Computed values

Br4I3Ir3Te [P3m1] by r2SCAN meta-GGA -> volume 30.1 Å³/atom
GeMn2 [P-62m] by r2SCAN meta-GGA -> volume 14.1 Å³/atom
Ga2Mn6Pt9Zn2 [P4mm] by r2SCAN meta-GGA -> volume 15.0 Å³/atom
KBa2Ta3O10 [Amm2] by r2SCAN meta-GGA -> volume 14.5 Å³/atom